Computed values

Crystal, System, Functional, Lowest Wiberg bond order from Co to ammonia, Highest Wiberg bond order from Co to ammonia, WBI(Co–OH), Wiberg bond index (WBI) of the Co–water bond
[Co(NH3)4(OH)(H2O)]²⁺ complex in water, "six-coordinate octahedral, total spin 0", ωB97M-V/SMD//B3LYP-D4 with no outer waters, 0.36, 0.47, 0.48, 0.26